{"compound": "Zn_i point defect near the interface of a-Al₂O₃ on a-InGa₃Zn₂O₈", "system": "5.8 Å into the amorphous InGa3Zn2O8 from interface 1, bonded to 3 O at charge +2", "method": "DFT (r2SCAN)", "remark": "one site in one model; shallow levels aren't counted", "Fermi-level-independent charge state in the band gap of amorphous InGa₃Zn₂O₈ [e]": 2}